DFT results

formula, symmetry, functional, bulk modulus B0 [GPa]
PdCuSbSeS, Cmc21, SevenNet-0 (machine-learned potential), 66
LiTaTe2, P63/mmc, PBEsol, 58